Calculated properties

At the r²SCAN level, an O atom (bonded to 3 Ga; 2.70 Å from the defect) at an O vacancy (charge 0; the missing O was bonded to 3 Ga; nearest metals Ga at 1.6 Å, Ga at 1.7 Å, Ga at 1.8 Å, Ga at 3.2 Å and Ga at 3.4 Å) in am-Ga2O3 (remark: such values missed their lab check; a learned potential made the glass) shows a quadrupole coupling C_Q of ¹⁷O of 6.05 MHz and a field-gradient asymmetry η of 0.04. According to r²SCAN, an O atom (bonded to 2 Ga and 1 Zn at 1.82 to 2.09 Å) in amorphous In-Ga-Zn-O (In:Ga:Zn = 2:3:1) (pristine, quenched model 5) (remark: such values missed their lab check; a learned potential made the glass) has a quadrupole coupling C_Q of ¹⁷O of 4.82 MHz and a field-gradient asymmetry η of 0.58. According to LAK on r2SCAN geometries, an O atom (bonded to 1 In and 2 Ga; 3.07 Å from the defect) at an O vacancy (charge +2; the missing O was bonded to 2 In and 1 Ga; nearest metals In at 1.9 Å, In at 2.3 Å, Ga at 2.6 Å, Ga at 3.1 Å and In at 3.2 Å) in amorphous In-Ga oxide (In:Ga = 1:1) (remark: such values missed their lab check; a learned potential made the glass) has a quadrupole coupling C_Q of ¹⁷O of 5.56 MHz. At the LAK on r2SCAN geometries level, an O atom (bonded to 4 In; 2.93 Å from the defect) at an O vacancy (charge 0; the missing O was bonded to 3 In and 1 Zn; nearest metals In at 1.7 Å, In at 2.2 Å, Zn at 2.3 Å, In at 2.7 Å and Zn at 3.4 Å) in amorphous indium-zinc oxide (2:1 In:Zn) (remark: such values missed their lab check; a learned potential made the glass; it may ionize in a larger cell) shows a quadrupole coupling C_Q of ¹⁷O of 2.98 MHz.